Computed values

InP(100)-(2×2), ending in P dimers with one H each, etch step *PH + HBr(g) → Br (on 2 In) + *PH-H (HBr splitting its H-Br bond), 1.39 nm² surface cell; r2SCAN+rVV10; length of the newly formed P-H bond in the product: 1.42 angstrom